Calculated properties

* Na3SbAs2Cl2 (space group Fmm2), at 4.5 GPa: PBEsol (remark: doubtful) density of states N(E) averaged over approximately EF ± 0.2 eV 0.338 states/eV per atom
* Ga2AlAs2Sb (space group Cm): GW (G0W0@PBE) calculated energy band gap 1.1 eV
* Hf5CN4 (space group R-3m), +1% biaxial strain in the (0001) plane: PBEsol volume per atom 12 Å3/atom
* MnFePt (space group P3m1): LDA (remark: not the ground state) density of states N(E) averaged over approximately EF ± 0.2 eV 1.577 states/eV per atom, mean magnitude of the group velocity on the Fermi surface 2.124 10⁵ m/s, spin polarization near EF 8.28 %, highest spin magnetic moment among all atomic sites 2.683 Bohr magnetons